LiGaGeO4 in P4122, (112) surface by r²SCAN => surface energy per unit area 1.2 J/m2
Cd3Sb2O8 in C2/m, (20-1) surface by r²SCAN => surface energy per unit area 0.9 J/m2
SrLaC4 in P2/c, (10-1) surface by r²SCAN => surface energy per unit area 0.5 J/m2
Pt5Si3 in Pbam, (111) surface by r²SCAN (remark: perhaps lowered by a distortion) => surface energy per unit area 1.2 J/m2
lutetium bismuth molybdenum oxide (Lu3BiMo2O12) in No. 14, (100) facet by r²SCAN+U => surface energy per unit area 0.4 J/m2
magnesium cadmium antimonide (MgCd2Sb6) in No. 98, (110) facet by r²SCAN+rVV10 (remark: may be polar) => surface energy per unit area 0.7 J/m2
intermetallic SrCo2Al9 in No. 36, (001) facet, no spin by r²SCAN => surface energy per unit area 0.9 J/m2
Zr3Al3N in Fd-3m, (110) surface by r²SCAN => surface energy per unit area 1.8 J/m2
BeSi6C6 in No. 164, (01-12) facet by r²SCAN => surface energy per unit area 2.9 J/m2
SiPF7 in No. 198, (221) facet by r²SCAN => surface energy per unit area 0.0 J/m2
intermetallic Sc2WOs3 in No. 194, (10-13) facet by LDA => surface energy per unit area 2.8 J/m2
intermetallic PtHg2 in No. 123, (101) facet by GGA-PBEsol => surface energy per unit area 0.9 J/m2
BaIn2O4 in Pna21, (010) surface by r²SCAN => surface energy per unit area 0.9 J/m2
KLiZnSbP in No. 129, (100) facet by r²SCAN+rVV10 => surface energy per unit area 0.4 J/m2
intermetallic Li4ZnGa2 in No. 166, (0001) facet by r²SCAN => surface energy per unit area 0.6 J/m2
Zn2AsI in No. 33, (110) facet by r²SCAN => surface energy per unit area 0.3 J/m2